DFT results

Formula; Space group; Method; Result
Ti3CSbN; P-3m1, trigonal; DFT (r2SCAN); "imaginary part of the interband dielectric function at 3 eV 11; imaginary part of the interband dielectric function at 5 eV 9.5"
PdRhBa2Ge; P4/nmm, tetragonal; DFT (r2SCAN); "spectral reflectance R(λ) at 450 nm 42 %; spectral reflectance R(λ) at 550 nm 40 %; spectral reflectance R(λ) at 633 nm 41 %; spectral reflectance R(λ) at 650 nm 40 %"
C3H11N11O3; P-1, triclinic; r2SCAN+rVV10; electron effective mass along [100] 6.5 m_0
BiCaRbBr6; P312, trigonal; r2SCAN shifted to the HSE06 gap + spin-orbit coupling; "ordinary-ray index of refraction at a wavelength of 589 nm 2.04; refractive index at 589 nm for light polarized along c 2.02"
Pb3Pd5; C2/c, monoclinic; DFT (r2SCAN); ΔEf -0.3 eV atom⁻¹
K2U3O14Te2; P-1, triclinic; DFT (r2SCAN); "hole effective mass along a direction 14° from [1−10] 3.2 m_0; hole effective mass along a direction 25° from [110] 4.3 m_0; hole effective mass at 2° from the c axis 5.8 m_0"
ZnCo2Y2; Immm, orthorhombic; DFT (r2SCAN); "average partial charge on yttrium by Bader partitioning 1.49 e; average partial charge on cobalt by Bader partitioning -1.12 e; average partial charge on zinc by Bader partitioning -0.74 e"
Cs2LiSbBr6; Fm-3m; r2SCAN+rVV10; "zz component of the Cs electric-field-gradient tensor in its principal axis system 0.00 ×10²¹ V/m²; zz component of the Li electric-field-gradient tensor in its principal axis system 0.00 ×10²¹ V/m²; zz component of the Sb electric-field-gradient tensor in its principal axis system 0.00 ×10²¹ V/m²; zz component of the Br electric-field-gradient tensor in its principal axis system 25.5 ×10²¹ V/m²; EFG asymmetry parameter η at the Br site 0.00; magnitude of CQ(Br) 190 MHz"
AlZn5Ca6; Cmmm, orthorhombic; DFT (r2SCAN); "average partial charge on calcium by Bader partitioning 1.29 e; average partial charge on zinc by Bader partitioning -1.26 e; average partial charge on aluminum by Bader partitioning -1.44 e"
NbRuCa2O6; P2_1/m, monoclinic; hybrid DFT (HSE06); theoretical lowest direct bandgap 1.57 eV
SnSc2YC; P4/mmm, tetragonal; DFT (r2SCAN); "abs. cross section per particle volume (small sphere in water, 400–700 nm) 12 μm²/μm³; abs. cross section per particle volume (small sphere in water, 700–1350 nm) 3.9 μm²/μm³"
Ga2Co3Mg; P4/mmm, tetragonal; DFT (r2SCAN); "NN Co–Ga separation 2.44 Å; NN Mg–Co separation 2.64 Å"
SrNbP2O8; C2/m, monoclinic; DFT (r2SCAN); "magnitude of CQ(Nb) 73.6 MHz; highest Nb NQR frequency 12.0 MHz; zz component of the P electric-field-gradient tensor in its principal axis system -3.34 ×10²¹ V/m²; EFG asymmetry parameter η at the P site 0.60"
double perovskite UCoSr2O6; -; r2SCAN+U; energy separation to the next valence band of the same spin 0.10 eV
In3Mg5K2; I4/mmm, tetragonal; DFT (r2SCAN); "CIE 1976 lightness 83; CIELAB red-green coordinate a* 6; b* -10; C* 11"
MgPd3Au2; Cmmm; DFT (r2SCAN); "unscreened free-electron (Drude) plasma energy 5.46 eV; minimum unscreened ħω_p over polarizations 5.21 eV; localized surface plasmon resonance quality factor −ε1/ε2 at 633 nm 0.41; solar-weighted absorptance of an optically thick sample 36 %; luminous transmittance T_lum for a 10 nm thin film 29 %; width of the hyperbolic frequency range 0.00 eV"